r²SCAN gives the Sc5Si4(302) surface [P4_12_12] a work function Φ of 3.7 eV.
r²SCAN predicts that ScAuBa2O4 [P4/mmm] has a hydrogenic donor ionization energy ED of 89.0 meV, an orbit radius of a donor electron in the hydrogenic model of 4.6 Å and an effective static dielectric constant seen by a point charge of 18.8.
HSE06 gives Ga9As8N [P1] a mean atomic volume of 21 Å3/atom.
r²SCAN predicts that the ordered W0.125Mo0.875(11-20) surface [R-3m] has a surface energy γ of 3.1 J/m².
the study of a defect (r2SCAN, against HSE06's band edges) predicts that the Bi_{Sr} defect in Ga6Sr5O14 [P2_1/c] has a defect formation energy E_f (EF at midgap, most favorable chemical potentials) of 0.94 eV.
HSEsol gives RhZn8Si7Sb16 [I-4] a mean atomic volume of 27 Å3/atom.
r2SCAN+rVV10 gives alpha-TiY2O5 a ΔEf of -3.8 eV/atom.
r2SCAN+rVV10 predicts that PdSbAs [P2_13] has a G-modulus of 49 GPa and an elastic modulus (E) of 128 GPa.